Within PBEsol+DMFT at 600 K with a fixed double counting, paramagnetic, hexagonal MnFeP (double counting: fixed, kelvin: 600) is found to have a DMFT bandgap E$_{g}$ in the PM phase of 0.0 eV, a maximum persistent local moment μ$_{loc}$ (one Cartesian component, paramagnetic DMFT) of 2.8 Bohr magnetons and a largest DMFT instantaneous on-site magnetic moment (z component) of 3.10 Bohr magnetons.